Formula  Symmetry  System  Method  Remark  Arrhenius formation energy at 300 °C at exact stoichiometry [eV]  Apparent activation energy of defect formation at 300 °C for a 0.2 at.% Si excess [eV]  Apparent activation energy of defect formation at 300 °C for a 0.2 at.% W excess [eV]
Si2 W1  I4/mmm  Si self-interstitial, most favourable hollow-site position identified, excluding dumbbell configurations  PBEsol + dilute-defect thermodynamics  not checked against measurements; may not be converged with the cell's size  5.93  4.93  7.56